{"formula": "Ir(CH₂CHCHCH)* → Ir* + CH₂CHCHCH* on the Ir(100) surface", "xc": "harmonic transition-state theory on rev-vdW-DF2", "remark": "this method missed its lab check on barriers", "log10 of the forward rate constant in s⁻¹ (200 °C)": 5.4, "log10 of the forward rate constant in s⁻¹ (300 °C)": 6.8, "log10 of the forward rate constant in s⁻¹ (400 °C)": 7.7, "log10 of the backward rate constant in s⁻¹ (300 °C, per site at unit coverages)": 5.3}
{"formula": "Ru(acac)2(CO)₂* → Ru(acac)(CO)₂* + acac* step on Ru(0001) with 5.0 O per 100 Å² preadsorbed", "case": "1.59 nm² cell, acac: acetylacetonate", "xc": "harmonic transition-state theory on optB88-vdW//rev-vdW-DF2", "remark": "the same calculation in rev-vdW-DF2 missed its lab check on clean surfaces' barriers; a lower path may have been missed; DFT didn't follow the whole path; may be too fast, as any rise to the separated fragments isn't counted", "log10 of the forward rate constant in s⁻¹ (200 °C)": 6.3, "log10 of the forward rate constant in s⁻¹ (300 °C)": 7.5, "log10 of the forward rate constant in s⁻¹ (400 °C)": 8.4}
{"formula": "reaction RhCp(CO)2* → Rh(cyclo[CCHCHCHCH])(CO)2* + H* on Rh(211) precovered with 7.9 O per nm²", "case": "surface cell area 1.78 nm²", "xc": "harmonic transition-state theory on RPBE//rev-vdW-DF2", "remark": "the layer rearranges into a higher form than its reference, and a lower one may exist; an adsorbate's ring lies on the surface, and has nearly left its metal; may be too fast, as any rise to the separated fragments isn't counted; the reactant is unbound in this method, so this means little", "log10 of the forward rate constant in s⁻¹ (200 °C)": 3.2, "log10 of the forward rate constant in s⁻¹ (300 °C)": 5.0, "log10 of the forward rate constant in s⁻¹ (400 °C)": 6.2}
{"formula": "elementary step CH₃CH₂I* → C₂H₅* + I* on EtCp-covered Mo(110) (2.3 EtCp nm⁻²)", "case": "surface cell area 1.75 nm²", "xc": "harmonic transition-state theory on r2SCAN+rVV10//rev-vdW-DF2", "remark": "the same calculation in rev-vdW-DF2 missed its lab check on clean surfaces' barriers; the barrier may be too high, as the path starts above the reactants' lowest state; the barrier may be too low, as DFT didn't follow the whole path", "log10 of the forward rate constant in s⁻¹ (200 °C)": 10.6, "log10 of the forward rate constant in s⁻¹ (300 °C)": 11.1, "log10 of the forward rate constant in s⁻¹ (400 °C)": 11.4, "log10 of the backward rate constant in s⁻¹ (300 °C, per site at unit coverages)": -7.2}
{"formula": "adsorbed CH₃CCH₃ → adsorbed CH₃CCH₂ + adsorbed H on θ-CuAl₂(101) with Al/Cu termination", "xc": "harmonic transition-state theory on RPBE//rev-vdW-DF2", "log10 of the forward rate constant in s⁻¹ (200 °C)": 2.9, "log10 of the forward rate constant in s⁻¹ (300 °C)": 4.7, "log10 of the forward rate constant in s⁻¹ (400 °C)": 5.9, "log10 of the backward rate constant in s⁻¹ (300 °C, per site at unit coverages)": 3.4}